Calculated properties

At the r2SCAN level, PdZrTe2 in P3m1 shows a net moment of 0.00 μB per atom. According to r2SCAN, CsCaAs (cesium calcium arsenide) in P4/nmm has a net moment of 0.00 μB per atom. According to r2SCAN+U, V₂O₅ (vanadium oxide) in P4/nmm has a net moment of 0.00 μB per atom. At the r2SCAN level, Ge1 S6 Sc2 Zn1 in P2₁/c shows a net moment of 0.00 μB per atom. According to HSE06, LuZnGaO₄ (lutetium zinc gallium oxide) in P2₁/c has a net moment of 0.00 μB per atom. According to r2SCAN, Ge3 O8 Ti1 in P2₁/c has a net moment of 0.00 μB per atom. According to r2SCAN, Nb₃IrB₄ (niobium iridium boride) in P6̄m2 has a net moment of 0.00 μB per atom. According to HSE06, ordered LuScGa₀.₂₅Al₁.₇₅O₆ in P1̄ has a net moment of 0.00 μB per atom. According to r2SCAN, B2 N2 Ni1 Pd1 Sr2 in P4̄m2 has a net moment of 0.00 μB per atom. According to r2SCAN, intermetallic MgRhSn₂ in C2/m has a net moment of 0.00 μB per atom. At the r2SCAN level, Cu₂NiSi (copper nickel silicide) in P3̄m1 shows a net moment of 0.00 μB per atom. According to r2SCAN, TaWCoNiB2 in Pmn21 has a net moment of 0.00 μB per atom. At the r2SCAN level, ordered CuGaAl₂Te₀.₅S₄.₅ in P1 shows a net moment of 0.00 μB per atom. At the HSEsol level, Al2 Be2 In3 N9 Si2 in Pna2₁ shows a net moment of 0.00 μB per atom. According to r2SCAN, As17 Nb24 S10 in Cm has a net moment of 0.00 μB per atom. At the HSE06 level, ordered Mg₀.₅Zn₀.₅S in R3m shows a net moment of 0.00 μB per atom.